We ran DFT-r2SCAN on La4RuZn (F-43m, #216) and found that its permittivity at 633 nm (ε1) is -8.3 and its permittivity at 633 nm (ε2) is 23. When SrNi2 (C2/m, #12) is calculated with DFT-r2SCAN, the permittivity at 633 nm (ε1) is -1.9 and the permittivity at 633 nm (ε2) is 15. We ran DFT-r2SCAN on MgTaZn2 (P4/mmm, #123) and found that its permittivity at 633 nm (ε1) is 4.7 and its permittivity at 633 nm (ε2) is 20. When Ta4Nb5Mo (P4/mmm, #123) is calculated with DFT-r2SCAN, the permittivity at 633 nm (ε1) is -1.3 and the permittivity at 633 nm (ε2) is 17.